With r2SCAN+rVV10, we obtain for La3SiSb in Cmmm a formation enthalpy of -0.98 eV per atom.
With r2SCAN+rVV10, we obtain for AgAl3As2Te2 in P-4m2, #115 a formation enthalpy of -0.47 eV per atom.
Calculations on Au3AsTe4 in Pmn21, #31 with r2SCAN+rVV10 yield a formation enthalpy of 0.10 eV per atom.
Calculations on Sc3Au4Zn2 in Amm2, #38 with r2SCAN yield a formation enthalpy of -0.71 eV per atom.
Calculations on Na5GaGe2 in Ibam, #72 with r2SCAN yield a formation enthalpy of -0.11 eV per atom.
With r2SCAN+rVV10, we obtain for BaSeF in C2/m, #12 a formation enthalpy of -2.95 eV per atom.
Calculations on CaYRuH6 in F-43m, #216 with r2SCAN yield a formation enthalpy of -0.63 eV per atom.
Calculations on SrPdIn3 in I4mm, #107 with r2SCAN yield a formation enthalpy of -0.59 eV per atom.
Calculations on TaFeGe in Pnma, #62 with PBEsol yield a formation enthalpy of -0.39 eV per atom.
With r2SCAN, we obtain for YUS2 in R-3m, #166 a formation enthalpy of -2.01 eV per atom.
Calculations on Pm2RhSi3 in P6/mmm, #191 with r2SCAN yield a formation enthalpy of -0.99 eV per atom.
Calculations on KBaAlH6 in Pnma, #62 with r2SCAN yield a formation enthalpy of -0.43 eV per atom.
Calculations on Ca2Cu6P5 in I4/mmm, #139 with r2SCAN yield a formation enthalpy of -0.55 eV per atom.
With r2SCAN+rVV10, we obtain for HgCd4S5 in I-4, #82 a formation enthalpy of -0.67 eV per atom.
Calculations on Mg2Ge3O8 in P63mc, #186 with r2SCAN yield a formation enthalpy of -2.17 eV per atom.
Calculations on monoclinic CoV2O6 with r2SCAN+U yield a formation enthalpy of -2.12 eV per atom.
Calculations on Pb2Bi2Po2S3 in P-3m1, #164 with r2SCAN+rVV10 yield a formation enthalpy of -0.45 eV per atom.
Calculations on BaMn2Ru4O11 in P63mc, #186 with r2SCAN yield a formation enthalpy of -1.64 eV per atom.
Calculations on ZrOTe in P4/nmm, #129 with r2SCAN+rVV10 yield a formation enthalpy of -2.41 eV per atom.
With r2SCAN, we obtain for Li2CaAl2Si2 in R-3m, #166 a formation enthalpy of -0.35 eV per atom.
Calculations on Rb3In2Sb3 in Cmcm, #63 with r2SCAN+rVV10 yield a formation enthalpy of -0.50 eV per atom.
Calculations on TeF6 in R-3 with r2SCAN+rVV10 yield a formation enthalpy of -2.22 eV per atom.
With r2SCAN+U, we obtain for MgZnFe4O8 in R3m, #160 a formation enthalpy of -1.90 eV per atom.
With r2SCAN+rVV10, we obtain for AgMg2GaTe4 in I-4, #82 a formation enthalpy of -0.64 eV per atom.
With r2SCAN, we obtain for HfNb2C2 in Immm, #71 a formation enthalpy of -0.74 eV per atom.
With r2SCAN+rVV10, we obtain for NaRhO2 in P63/mmc a formation enthalpy of -1.36 eV per atom.
With r2SCAN, we obtain for Hf4BN2 in Cmcm a formation enthalpy of -1.33 eV per atom.
With r2SCAN, we obtain for Ba4InSbO8 in Cmmm, #65 a formation enthalpy of -2.56 eV per atom.
Calculations on Pr3CoO6 in Cmc21, #36 with r2SCAN+U yield a formation enthalpy of -3.05 eV per atom.
With r2SCAN, we obtain for MgHfF6 in Fm-3m, #225 a formation enthalpy of -4.00 eV per atom.
With r2SCAN, we obtain for Ag2ZnSiTe4 in I-42m a formation enthalpy of -0.20 eV per atom.
With r2SCAN, we obtain for ZrNb3C4 in R-3m, #166 a formation enthalpy of -0.74 eV per atom.